Computed values

r²SCAN+D3(BJ) predicts that HfTe6VZr in Cm, no. 8 (FM ordering) has a magnetic moment per atom of 0.19 Bohr magnetons per atom. PBEsol+SOC predicts that CuFe2Se4 in C2/m, no. 12 has a magnetic moment per atom of 0.22 Bohr magnetons per atom. DFT-r2SCAN gives B2GeMnO6 in R-3, no. 148 (FM ordering) a magnetic moment per atom of 0.50 Bohr magnetons per atom. DFT-HSE06 gives Co5P2Y2 in P4/mmm, no. 123 a magnetic moment per atom of 0.60 Bohr magnetons per atom. DFT-PBEsol gives FeAl in Pm-3m a magnetic moment per atom of 0.34 Bohr magnetons per atom. DFT-PBEsol gives HgMnTe2 in P3m1, no. 156 (remark: not the ground state) a magnetic moment per atom of 1.24 Bohr magnetons per atom. optB88-vdW predicts that CoGa2O6 in Pnnm, no. 58 (antiferromagnetic order between adjacent (001) planes) has a magnetic moment per atom of 0.00 Bohr magnetons per atom. vdW-DF-cx gives Co2Ni8Rh in C2/m, no. 12 (-2.4% equibiaxial strain in (010)) a magnetic moment per atom of 0.84 Bohr magnetons per atom. MS-B86bl gives Co4PtNi in P-6m2 a magnetic moment per atom of 1.37 Bohr magnetons per atom. DFT-r2SCAN gives Au2Co3Mn2NNi in Fmm2, no. 42 a magnetic moment per atom of 1.43 Bohr magnetons per atom. DFT-PBEsol gives Cr2HfN5Ti2 in R3m, no. 160 (ordering with R3m symmetry, 10% of pairs unlike) (remark: not the ground state) a magnetic moment per atom of 0.42 Bohr magnetons per atom. DFT (LDA) gives Co4Cu3 in I4/mmm, no. 139 (in the unit cell of Co4Pt3) a magnetic moment per atom of 0.92 Bohr magnetons per atom. DFT-PBEsol gives NbO6TaV in P42nm, no. 102 (FM ordering) a magnetic moment per atom of 0.31 Bohr magnetons per atom. DFT (LDA) predicts that Hf3S8V in R-3m, no. 166 has a magnetic moment per atom of 0.08 Bohr magnetons per atom. DFT-PBEsol gives tetracobalt nitride in Pm-3m, no. 221 ([001] axis strained by +2%, remaining dimensions unchanged) a magnetic moment per atom of 1.24 Bohr magnetons per atom. MS-PBEl predicts that C3CrSiTi in P3m1, no. 156 (in the unit cell of WTiSiC3) has a magnetic moment per atom of 0.33 Bohr magnetons per atom.